Compound & Space group & Functional & Remark & Formation energy per atom [eV atom⁻¹] & experiment \\
\hline
AlB₂N₂P & No. 119 & PET-MAD-S 1.6 (machine-learned potential) & - & -0.71 & - \\
MoTaNbC₃ & No. 107 & PBEsol & - & -0.42 & - \\
MgGeN₂ (magnesium germanium nitride) & No. 160 & PBEsol & - & -0.48 & - \\
NbRu₂Ti & No. 225 & PET-OMAD-S (machine-learned potential) & - & -0.46 & - \\
TaWMo₂ & No. 35 & LDA & doubtful: it includes the strain energy of another functional's geometry & -0.07 & - \\
TaW₂ & No. 139 & r²SCAN+rVV10 & - & -0.11 & - \\
Mg₄RhAu₃ & No. 229 & PBEsol & - & -0.56 & - \\
ordered In₀.₅Ga₀.₅N & No. 156 & PET-MAD-S 1.6 (machine-learned potential) & - & -0.32 & - \\
titanium dioxide(B) & No. 12 & MACE-MPA-0+D3(BJ) (machine-learned potential) & - & -3.22 & TiO2 (phase not stated): formation enthalpy -944 kJ/mol (298 K) \\
Mg₃BiSb & No. 12 & PET-OMAD-S (machine-learned potential) & - & -0.31 & - \\
ordered Sc₀.₅In₀.₅N & No. 115 & PBE & doubtful: it includes the strain energy of another functional's geometry & -0.73 & - \\
TiTaRu₂ & No. 187 & PET-OMAD-S (machine-learned potential) & - & -0.15 & - \\